wurtzite GaN [P63mc, No. 186], pair made of a tin substitutional on gallium and a vacancy on the gallium sublattice, net spin 2 μB at charge 0 and 1 μB at charge -1 by r2SCAN (remark: such values missed their lab check) => 0 K emission peak width (FWHM) for capture of a CBM electron by the 0 charge state 0.31 eV, PL FWHM (0 K, hole capture, initial charge -1) 0.34 eV
monoclinic HfO2, selenium substitutional on oxygen, on the O site with 3 Hf neighbours at a mean 2.08 Å, net spin 1 μB at charge +3 and 0 μB at charge +2 by DD-r2SCAN (remark: it has rearranged away from the named sites; one charge is never the lowest (negative U); such values missed their lab check) => 0 K emission peak width (FWHM) for capture of a CBM electron by the +3 charge state 0.47 eV
alpha-quartz SiO2, rhenium substitutional on silicon, net spin 1 μB at charge 0 and 2 μB at charge -1, in a metastable form at charge -1 by r2SCAN (remark: such values missed their lab check) => PL FWHM (0 K, hole capture, initial charge -1) 0.62 eV